Computed values

formula, symmetry, method, computed energy gap [eV]
Sr2Bi2S7, Imma, HLE17, 0.00
Rh2BiAsS2, No. 4, DD-RSH-CAM, 0.94